Calculated properties

hexagonal P3Ti5 (space group P6_3/mcm) | DFT (r2SCAN) | formation energy: -1.2 eV per atom
Mn5Co6Si (space group Immm) | DFT (r2SCAN) | formation energy: -0.2 eV per atom